Simulation summary

With r²SCAN+rVV10, we obtain for C6H4CuN5 (122) (P-1) (outermost layer CuN, subsurface N, from the bulk band edges) a CBM depth below vacuum of 2.8 eV.
With PBE0, we obtain for a nearest-neighbor F_O–N_O pair in α-Al2O3 (remark: F_O–N_O(+4) may not be converged; the host may rearrange around F_O–N_O(+4)) a binding energy Eb for F_O^{+1} + N_O^{+3} → (F_O-N_O)^{+4} (positive means attraction) of -0.98 eV.
Calculations on the random-alloy phase of GeSeS (I-42d) with DFT-HSE06 yield a computed SOC-corrected band gap of 2.71 eV, a computed minimum direct band gap of 3.06 eV and a computed band gap bowing parameter of 0.93 eV.
With r²SCAN+U, we obtain for BaMgMnF7 (12-1) (P21/c) (outermost layer 4 F, subsurface F) a site-projected magnetic moment of the outermost Mn atoms of 3.18 Bohr magnetons.
With r²SCAN+rVV10, we obtain for ZnMoTeO6 (P21212) a χ (monolayer) of 4.77 eV, a geometric thickness of one layer (without vdW radii) of 7.55 Å, a layer-to-layer distance in the crystal of 8.81 Å and a shortest interlayer contact distance d_min of 2.84 Å.
Calculations on the La_Ca defect in rosiaite-type CaSb2O6 with DFT-HSE06 (remark: further charges may be stable) yield a (0/+1) defect level above the top of the valence band of 4.71 eV and a (0/+1) defect level below the bottom of the conduction band of 0.07 eV.
With DFT-r2SCAN, we obtain for the (101) surface of Ag6GeO4(SO4) (I41/amd) (outermost layer O, subsurface 2 Ag, 2 O and O and, on the other side, outermost layer O, subsurface Ag) a mean specific surface energy of 0.56 J/m² and a mean direction-averaged surface stress (tensile positive) of 0.9 N/m.
Calculations on the V_N defect in GaAl3N4 (Pm) (1a site (0.88, 0, 0.34), most favorable growth conditions for the defect) with r²SCAN with HSE06 band edges (remark: further charges may be stable) yield a midgap formation energy of 2.97 eV.
Calculations on V2O3 (110) (Iba2) (outermost layer V, subsurface 3 O, from the bulk band edges) with DFT-HSE06 yield a VBM depth below vacuum of 5.2 eV.
With DFT-r2SCAN, we obtain for interstitial carbon (C_i) diffusion in BAs (F-43m) (zinc-blende, charge state 0, unpaired electrons: 2) (remark: If the spin changes on the way, to 0 unpaired electrons, the barrier in r2SCAN could be as low as 0.84 eV; If the spin changes on the way, to 0 unpaired electrons, the barrier in HSE06 could be as low as 0.78 eV) a migration barrier for 3D diffusion of 1.03 eV.
Calculations on La on Zr's site next to Y on Zr's site in monoclinic ZrO2 (P21/c) with DFT-r2SCAN yield a minimum energy found with respect to the nearest pair for charge -2 and defect–defect distance 4.56 Å of -0.03 eV.
With DFT-r2SCAN, we obtain for B2 ErAu (111) (outermost layer a half-occupied layer of Au, subsurface Er) a scalar surface stress ½ Tr f (positive if tensile) of 1.5 N/m.
With r²SCAN with HSE06 band edges, we obtain for the P_F defect in BaZnPF (P4/nmm) (under the most favorable growth conditions for the defect) (remark: further charges may be stable) a ΔEf(q = 0) with the Fermi energy at the VBM of 4.50 eV, a ΔEf(q = -1) with the Fermi energy at the VBM of 5.46 eV and a ΔEf(q = -2) with the Fermi energy at the VBM of 7.20 eV.
With DFT-HSE06, we obtain for the (01-1) surface of H5As3O10 (P-1) (ending in half a plane of H over H and O, from the bulk band edges) a CBM depth below vacuum of 3.1 eV.
Calculations on N migration by the interstitial mechanism in CaF2 (fluorite-type, charge -1, unpaired electrons: 2) with RPA+ on HSE06's orbitals (remark: this method missed its lab check) yield an activation energy for 3D migration of 0.65 eV.
Calculations on BaMgGe (100) (P4/nmm) (outermost layer a half-occupied layer of BaMgGe, subsurface BaMgGe) with DFT-r2SCAN yield an outward relaxation of surface Mg atoms relative to the slab center of -0.21 Å, an outward relaxation of surface Ba atoms relative to the slab center of -0.04 Å and an outward relaxation of surface Ge atoms relative to the slab center of -0.27 Å.
Calculations on Ce2Te5 (Cmcm) with r²SCAN+rVV10 yield an E_exf per unit area of 22.5 meV/Å^2, a per-atom exfoliation energy of 32 meV per atom, a density of states D(EF) of the free-standing layer of 1.32 per eV per atom, a work function of the layer of 5.14 eV and a net magnetic moment of the monolayer of 0.08 μB per formula unit.
With r²SCAN with HSE06 band edges, we obtain for V on In's site in InAl3As4 (P-43m) a zero-phonon line energy E_ZPL for capture of a hole by the defect with charge -1 of 1.69 eV, an E_rel (h⁺ capture at q = -1) of 0.16 eV, a mean phonon energy ħω for hole capture at q = -1 of 28 meV, a lower limit of the Huang-Rhys parameter for hole capture at q = -1 of 5.5, a classical activation barrier to radiationless hole capture at a centre of charge -1 of 3.80 eV and a luminescence peak if a centre of charge -1 captures a hole radiatively of 1.54 eV.
With DFT-r2SCAN, we obtain for Cu2Mg7O9 (1-21) (P-1) (outermost layer 2 O, subsurface Cu2Mg7O5) a site-projected magnetic moment of the outermost Cu atoms of 0.61 Bohr magnetons.
Calculations on A15 V3Ir (100) (outermost layer a half-occupied layer of V, subsurface V2Ir) with DFT-r2SCAN yield a work function of 4.4 eV.
Calculations on the V_Ge^{0} defect in Ge4Te3Se (R3m) (Ge-rich growth, Wyckoff site 9b at x = 0.16, y = 0.84, z = 0.33) with r²SCAN+rVV10 yield an energy of formation with atoms fixed at their unrelaxed positions of 0.32 eV and a total moment difference (final − initial) of 0.0 Bohr magnetons.
Calculations on Ca(PF6)2 (P-4m2) with DFT-HSE06 yield a computed monolayer bandgap Eg of 10.53 eV.
Calculations on the V_O defect in cubic HfW2O8 (4a site (0.48, 0.48, 0.48), most favorable growth conditions for the defect) with r²SCAN with HSE06 band edges (remark: further charges may be stable) yield a ΔEf(q = +2) with the Fermi energy at the VBM of -5.20 eV, a ΔEf(q = +1) with the Fermi energy at the VBM of -1.96 eV and a ΔEf(q = 0) with the Fermi energy at the VBM of 3.25 eV.
With DFT-r2SCAN, we obtain for CsAgF3 (110) (I4/mcm) (outermost layer a half-occupied layer of Cs, subsurface F) an outward relaxation of surface Cs atoms relative to the slab center of -0.18 Å.
Calculations on Fe on Cu's site in BaCu2O2 (I41/amd) with r²SCAN with HSE06 band edges yield a (+1/+2) defect level above the top of the valence band of 0.41 eV, a (+1/+2) defect level below the bottom of the conduction band of 2.17 eV, a (0/+1) defect level above the top of the valence band of 1.50 eV and a (0/+1) defect level below the bottom of the conduction band of 1.09 eV.
With r²SCAN with HSE06 band edges, we obtain for the N_O defect in CdZn3O4 (Pmn21) (Wyckoff site 2a, x = 0, y = 0.16, z = 0.58) a full width at half maximum of the emission band at 300 K for hole capture at charge -1 of 0.36 eV.
With r²SCAN with HSE06 band edges, we obtain for the F_O defect in wolframite-type MgWO4 (P2/c) (4g site at (0.28, 0.39, 0.06)) (remark: further charges may be stable) a zero-phonon line energy E_ZPL for capture of a hole by the defect with charge 0 of 3.64 eV, an E_rel (h⁺ capture at q = 0) of 0.94 eV, a mean phonon energy ħω for hole capture at q = 0 of 84 meV, a lower limit of the Huang-Rhys parameter for hole capture at q = 0 of 11.3, a classical activation barrier to radiationless hole capture at a centre of charge 0 of 1.92 eV and a luminescence peak if a centre of charge 0 captures a hole radiatively of 2.69 eV.
With DFT-r2SCAN, we obtain for the (103) surface of Ba3In2O6 (I4/mmm) (ending in Ba over 2 O) a computed surface band gap of 0.60 eV.
With r²SCAN+rVV10, we obtain for the random-alloy phase of ZrxMo1−xS2 (x = 0.857) (P-3m1) a mean absolute spin magnetic moment within Mo atomic spheres of 0.81 Bohr magnetons.
Calculations on MgCd4Te5 (001) (I-4m2) (outermost layer a half-occupied layer of Cd, subsurface Te, Cd, Te, Cd, Te and Cd, from the bulk band edges) with DFT-HSE06 yield a CBM depth below vacuum of 3.8 eV.
With DFT-r2SCAN, we obtain for NiPd4Al (110) (Cmmm) (outermost layer Pd, subsurface Al) a work function of 4.6 eV.
With DD-RSH-CAM, we obtain for the N_O defect in SmOF (R-3m) (remark: further charges may be stable; 4f levels left out) a (+2/+3) defect level above the top of the valence band of 2.79 eV, a (+2/+3) defect level below the bottom of the conduction band of 5.21 eV, a (0/+2) defect level above the top of the valence band of 3.42 eV, a (0/+2) defect level below the bottom of the conduction band of 4.58 eV, a (-1/0) defect level above the top of the valence band of 3.57 eV and a (-1/0) defect level below the bottom of the conduction band of 4.42 eV.